Computed values

With ωB97X-D3(BJ), we obtain for the gas-phase ligand-exchange reaction TiI4 + SiH2Cl2 → TiClI3 + SiH2ClI a ΔS‡(298 K, 1 bar) relative to separated reactants on the singlet surface of -165.2 J/(mol K) and a ZPE correction to the singlet barrier height measured from the isolated reactants of 2.2 kJ/mol.
Calculations on the In(CH2)(CH3)2 + H2 abstraction channel of the gas-phase H + In(CH3)3 reaction with ωB97X-D3(BJ) yield an activation entropy ΔS‡ at 298 K and 1 bar for the doublet pathway from isolated reactants of -88.8 J/(mol K) and a ZPE contribution to ΔH‡ relative to the separated reactants on the doublet surface of -5.1 kJ/mol.
Calculations on the gas-phase silylation Mo(CH2CHCH2)Cp(CO)2 + SiH4 → Mo(CH2CHCH2)(SiH3)(CO)2 + CpH with ωB97X-D3(BJ) yield a ΔS‡(298 K, 1 bar) relative to separated reactants on the singlet surface of -145.3 J/(mol K) and a ZPE correction to the singlet barrier height measured from the isolated reactants of -1.5 kJ/mol.
Calculations on the gas-phase ligand-exchange reaction HfF4 + Si2H6 → HfHF3 + SiH3SiH2F with ωB97X-D3(BJ) yield a ΔS‡(298 K, 1 bar) relative to separated reactants on the singlet surface of -157.4 J/(mol K) and a ZPE correction to the singlet barrier height measured from the isolated reactants of 7.3 kJ/mol.
With ωB97X-D3(BJ), we obtain for Co(CO)3 + N2O → CoO(CO)3 + N2 (O transfer, gas phase) an activation entropy at 298 K and 1 bar (from separated reactants, quartet path) of -111.7 J/(mol K) and a zero-point contribution to the activation enthalpy (from separated reactants, quartet path) of -7.7 kJ/mol.
Calculations on the gas-phase oxidative addition of HCl to RhCl(PF3)2 to form RhHCl2(PF3)2 with ωB97X-D3(BJ) yield a ΔS‡(298 K, 1 bar) relative to separated reactants on the singlet surface of -143.9 J/(mol K) and a ZPE correction to the singlet barrier height measured from the isolated reactants of 1.1 kJ/mol.
Calculations on the gas-phase oxidative addition RhCp + CH3OH → RhH(CH3O)Cp with ωB97X-D3(BJ) yield an entropy of activation at 298 K and 1 bar relative to the separated reactants on the triplet path of -139.8 J/(mol K) and a ZPE correction to ΔH‡ (triplet surface, relative to separated reactants) of -9.2 kJ/mol.
With ωB97X-D3(BJ), we obtain for the gas-phase ligand-exchange reaction TaF5 + Si2H6 → TaHF4 + SiH3SiH2F a ΔS‡(298 K, 1 bar) relative to separated reactants on the singlet surface of -155.1 J/(mol K) and a ZPE correction to the singlet barrier height measured from the isolated reactants of 6.6 kJ/mol.
Calculations on the gas-phase addition reaction Rh[MeC(NMe)2](CO)2 + SiH4 → RhH[MeC(NMe)2](SiH3)(CO)2 (Me-amd: N,N'-dimethylacetamidinate) with ωB97X-D3(BJ) yield a ΔS‡(298 K, 1 bar) relative to separated reactants on the singlet surface of -146.8 J/(mol K) and a ZPE correction to the singlet barrier height measured from the isolated reactants of 3.1 kJ/mol.
Calculations on the gas-phase silylation MoH2Cp2 + Si2H6 → MoH(SiH3)Cp2 + SiH4 with ωB97X-D3(BJ) yield a ΔS‡(298 K, 1 bar) relative to separated reactants on the singlet surface of -157.0 J/(mol K) and a ZPE correction to the singlet barrier height measured from the isolated reactants of -0.1 kJ/mol.
With ωB97X-D3(BJ), we obtain for the gas-phase reaction Si(CH3)2(N(CH3)2)2 + cyclo[CH2SiH2CH2SiH2] → Si(CH3)2(N(CH3)2)(CH2SiH2CH2SiH2N(CH3)2) (second reactant: a molecular model of a carbosilane ring of two Si; surface modeled: a low-k organosilicate) a ΔS‡(298 K, 1 bar) relative to separated reactants on the singlet surface of -232.9 J/(mol K) and a ZPE correction to the singlet barrier height measured from the isolated reactants of 15.4 kJ/mol.
Calculations on the gas-phase addition Ta((CH3)3CN)(N(CH3)2)3 + SiH4 → TaH(SiH3NC(CH3)3)(N(CH3)2)3 with ωB97X-D3(BJ) yield a ΔS‡(298 K, 1 bar) relative to separated reactants on the singlet surface of -168.3 J/(mol K) and a ZPE correction to the singlet barrier height measured from the isolated reactants of 11.7 kJ/mol.
Calculations on the MoOCl2 + HCl abstraction channel of the gas-phase H + MoOCl3 reaction with ωB97X-D3(BJ) yield an entropy of activation at 298 K and 1 bar relative to the separated reactants on the triplet path of -90.5 J/(mol K) and a ZPE correction to ΔH‡ (triplet surface, relative to separated reactants) of 1.8 kJ/mol.
Calculations on the gas-phase reaction Hf(CH3CH(CH3)O)4 + SiH3OH → Hf(CH3CH(CH3)O)3(OSiH3) + CH3CH(CH3)OH (second reactant: a molecular model of a lone silanol, in its smallest model; surface modeled: silica) with ωB97X-D3(BJ) yield a ΔS‡(298 K, 1 bar) relative to separated reactants on the singlet surface of -217.8 J/(mol K) and a ZPE correction to the singlet barrier height measured from the isolated reactants of -0.2 kJ/mol.
With ωB97X-D3(BJ), we obtain for the gas-phase reaction SiHCl3 + HCl → SiCl4 + H2 a ΔS‡(298 K, 1 bar) relative to separated reactants on the singlet surface of -136.1 J/(mol K) and a ZPE correction to the singlet barrier height measured from the isolated reactants of -0.2 kJ/mol.
With ωB97X-D3(BJ), we obtain for the gas-phase oxidative addition of H2O to Rh(CH2CHCH2)(CO)2 to form RhH(CH2CHCH2)(OH)(CO)2 a ΔS‡(298 K, 1 bar) relative to separated reactants on the singlet surface of -148.7 J/(mol K) and a ZPE correction to the singlet barrier height measured from the isolated reactants of -1.5 kJ/mol.